Calculations on a Ru interstitial in α-Al2O3 [No. 167] (spin state with total moment 1 μB for defect charge +3 and 0 μB for defect charge +2, metastable form of the defect at charge +3) with hybrid DFT (HSE06) yield an offset ΔQ of the potential energy curve minima for charge states +3 and +2 of 0.97 amu^½ Å and a maximum atomic displacement between charge states +3 and +2 of 0.08 Å.
Calculations on C on Si's site in alpha-quartz SiO2 [P3221] (net spin 1 μB at charge -1 and 0 μB at charge -2) with DD-r2SCAN (remark: it has rearranged away from the named sites; one charge is never the lowest (negative U); the same atoms are lower as another defect) yield an offset ΔQ of the potential energy curve minima for charge states -1 and -2 of 3.31 amu^½ Å and a maximum atomic displacement between charge states -1 and -2 of 0.34 Å.
Calculations on a defect pair of Ca at the Ga position and a N monovacancy in wurtzite GaN (spin magnetic moments of 1 and 0 μB in charge states +1 and 0, respectively) with DFT (r2SCAN) yield an offset ΔQ of the potential energy curve minima for charge states +1 and 0 of 3.71 amu^½ Å and a maximum atomic displacement between charge states +1 and 0 of 0.27 Å.
Calculations on a substitutional Cr dopant in diamond-cubic Ge (spin magnetic moments of 3 and 4 μB in charge states -1 and -2, respectively) with DFT (r2SCAN) (remark: one charge would lose its carrier to a band; this level is far from its measurements) yield an offset ΔQ of the potential energy curve minima for charge states -1 and -2 of 2.83 amu^½ Å and a maximum atomic displacement between charge states -1 and -2 of 0.15 Å.
Calculations on interstitial Ta in 4H-SiC [P63mc] (net spin 1 μB at charge +2 and 0 μB at charge +1) with HISS yield an offset ΔQ of the potential energy curve minima for charge states +2 and +1 of 1.42 amu^½ Å and a maximum atomic displacement between charge states +2 and +1 of 0.09 Å.
With DFT (r2SCAN), we obtain for a Si interstitial in beta-Si3N4 [No. 176] (spin state with total moment 1 μB for defect charge +3 and 0 μB for defect charge +2, metastable form of the defect at charge +2) (remark: one charge would lose its carrier to a band) an offset ΔQ of the potential energy curve minima for charge states +3 and +2 of 1.90 amu^½ Å and a maximum atomic displacement between charge states +3 and +2 of 0.27 Å.
Calculations on interstitial N in monoclinic HfO2 [P21/c] (net spin 0 μB at charge +3 and 1 μB at charge +2) with DFT (r2SCAN) yield an offset ΔQ of the potential energy curve minima for charge states +3 and +2 of 2.46 amu^½ Å and a maximum atomic displacement between charge states +3 and +2 of 0.15 Å.
With DFT (r2SCAN), we obtain for the Te–vacancy pair in diamond cubic Si (spin magnetic moments of 1 and 0 μB in charge states -1 and -2, respectively) (remark: it has rearranged away from the named sites) an offset ΔQ of the potential energy curve minima for charge states -1 and -2 of 8.60 amu^½ Å and a maximum atomic displacement between charge states -1 and -2 of 0.70 Å.
Calculations on interstitial H near the interface of SiO2 on Si0.75Ge0.25(001) strained to Si (6.8 Å into the Si0.75Ge0.25 from interface 2, bonded to 1 Ge + 1 Si at charge +1, bonded to 1 Si at charge -1) with hybrid DFT (HSE06) (remark: one site in one model; a metastable level; its depth differs with its charge; this method missed its lab check; includes rebonding) yield a total mass-weighted displacement, 0/-1 of 7.0 amu^½ Å.
Calculations on Mn on Ga's site in beta-Ga2O3 [C2/m] (on the Ga site with 6 O neighbours at a mean 2.00 Å, net spin 4 μB at charge 0 and 5 μB at charge -1) with hybrid DFT (HSE06) yield an offset ΔQ of the potential energy curve minima for charge states 0 and -1 of 2.26 amu^½ Å and a maximum atomic displacement between charge states 0 and -1 of 0.22 Å.
Calculations on S at the O position in monoclinic ZrO2 (at the O site with 3 Zr neighbors (average distance 2.09 Å), spin moment 0 μB in the +2 charge state and 1 μB in the +1 charge state) with DD-r2SCAN (remark: it has rearranged away from the named sites; one charge is never the lowest (negative U)) yield an offset ΔQ of the potential energy curve minima for charge states +2 and +1 of 3.78 amu^½ Å and a maximum atomic displacement between charge states +2 and +1 of 0.40 Å.
With DD-r2SCAN, we obtain for N at the O position in indium gallium zinc oxide (InGaZnO4) [No. 10] (cation-ordered cell, O site with 2 Ga + 2 Zn neighbours and average bond length 2.03 Å, M = 1 μB at charge 0, M = 0 μB at charge -1) an offset ΔQ of the potential energy curve minima for charge states 0 and -1 of 3.62 amu^½ Å and a maximum atomic displacement between charge states 0 and -1 of 0.23 Å.
With DFT (r2SCAN), we obtain for Rh on Si's site in zinc-blende SiGe [F-43m] (an ordered alloy, net spin 1 μB at charge 0 and 0 μB at charge -1) (remark: the same atoms are lower as another defect) an offset ΔQ of the potential energy curve minima for charge states 0 and -1 of 3.05 amu^½ Å and a maximum atomic displacement between charge states 0 and -1 of 0.16 Å.
Calculations on interstitial H near Si3N4 on polar Al0.25Ga0.75N faces (5.0 Å into the amorphous Si3N4 from interface 1, the metal face, (0001), of Al0.25Ga0.75N against Si3N4, bonded to 1 N at charge +1, bonded to 1 Si at charge -1) with hybrid DFT (HSE06) (remark: one site in one model; one charge is only metastable; its depth differs with its charge; this method missed its lab check; includes rebonding) yield a total mass-weighted displacement, +1/0 of 6.1 amu^½ Å.
Calculations on near-interface trivalent silicon (two N back bonds, one O back bond), Si2N2O on Si(001) (d_int = 3.4 Å (in a-Si2N2O, from interface #2)) with hybrid DFT (HSE06) (remark: one site in one model; one charge is only metastable; this method missed its lab check; includes rebonding) yield a total mass-weighted displacement, +1/-1 of 8.7 amu^½ Å.
Calculations on Sn at the Si position in sinoite (Si2N2O) (spin magnetic moments of 1 and 0 μB in charge states -1 and -2, respectively) with DFT (r2SCAN) (remark: one charge is never the lowest (negative U)) yield an offset ΔQ of the potential energy curve minima for charge states -1 and -2 of 5.30 amu^½ Å and a maximum atomic displacement between charge states -1 and -2 of 0.85 Å.
With DD-r2SCAN, we obtain for Be at the In position in bixbyite In2O3 [No. 206] (at the In site with 6 O neighbors (average distance 2.19 Å), spin moment 1 μB in the 0 charge state and 0 μB in the -1 charge state) (remark: the same atoms are lower as another defect) an offset ΔQ of the potential energy curve minima for charge states 0 and -1 of 3.07 amu^½ Å and a maximum atomic displacement between charge states 0 and -1 of 0.17 Å.
With hybrid DFT (HSE06), we obtain for an O vacancy near the interface of SiO2 on the polar faces of GaN (1.8 Å into the amorphous SiO2 from interface 2, the N face, (000-1), of GaN against SiO2, at a site bonded to 1 Ga + 1 Si) (remark: one site in one model; the defect moves or rebonds away from this site; not converged with the cell's size; this method missed its lab check; includes rebonding) a total mass-weighted displacement, +2/0 of 15.9 amu^½ Å.